Calculated properties

With RPBE ΔSCF on r2SCAN+rVV10 geometries, we obtain for a surface Co atom (bonded to 9 Co, and to C of the adsorbate; 0.1 Å above the adsorbate-free surface's top heavy atom; one of 3 alike) beside intact adsorbed CO on bare Co(0001) (coverage 1.19 per nm²) (remark: about the mean of a spin-split line) a Co 2p3/2 core-level shift with respect to the substrate line of -0.12 eV.